First-principles data

Crystal	Symmetry	System	Method	Result
sinoite (disilicon dinitride oxide)	-	(110) facet, slab thickness = 9.3 Å	MACE-MPA-0 (machine-learned potential)	surface energy γ 1.80 J/m2
ScInN2	P2/m	C(N) (site 4 of 4), sublattice concentration 1/12	GGA-PBEsol	calculated maximum bandgap in the neighbourhood of the Fermi energy 1.129 eV; calculated ε(lowest unoccupied) − ε(highest occupied) 0.000 eV
delta-molybdenum mononitride	P63mc	F(N) (site 2 of 2), sublattice concentration 1/16	PW91	N(E) within ~0.4 eV of EF 0.412 states/eV per atom
Al7InSb7As	Cm	-	GGA-PBEsol	E_f -0.13 eV atom⁻¹